DFT results

compound & symmetry & system & theory & remark & result & measured \\
\hline
AgCl & - & (001) film, about 11 Å thick, with Na for the outermost Ag & DFT-r2SCAN & - & EA 2.7 eV & - \\
silicon(IV) oxide & I4$_{1}$/amd, No. 141 & (1 0 0) surface, 7.0 Å thick layer & MACE-MPA-0 (machine-learned potential) & - & E$_{surf}$ 0.9 J m-2 & SiO2 (amorphous): mean surface energy = 0.27 J/m² (surface enthalpy) \\
hexagonal dinickel phosphide & - & (10$\bar{1}$0) surface, 20.1 Å thick layer & DFT-PBEsol & - & calculated E$_{g}$ 0.0 eV & bulk Ni2P (P-62m): band gap = 0 eV (metallic, no gap) \\
CaMg$_{3}$F$_{8}$ & Pm$\bar{3}$m, No. 221 & - & MACE-MPA-0 (machine-learned potential) & doubtful: the cell and its end members may not have kept one structure & enthalpy of mixing ΔH$_{mix}$ from the Fm$\bar{3}$m end members CaF$_{2}$ and MgF$_{2}$ 42.69 meV atom⁻¹ & - \\
B2 CoGa & - & (1 1 0) surface, 12.2 Å thick layer & DFT-PBE & - & DOS within ~0.2 eV of E$_{F}$ 0.599 states/eV per atom & - \\
B9GeAl2Sb12 & Cm & close pair & DFT-r2SCAN & doubtful: it includes the strain energy of another functional's geometry & pair association energy (negative favors association) -0.821 eV & - \\
Ru2FeSi & Fm-3m & (110) surface, 4.2 Å film & DFT-PBEsol & - & workfunction 4.7 eV & - \\
Hf$_{2}$ZrCN$_{2}$ & P$\bar{3}$m1, No. 164 & (10$\bar{1}$0) surface, 8.4 Å thick layer & DFT-PBE & - & average nearest-neighbor distance 2.140 Å; slab thickness d between the centres of the outermost atoms 7.084 Å; closest atom–atom distance 2.030 Å & - \\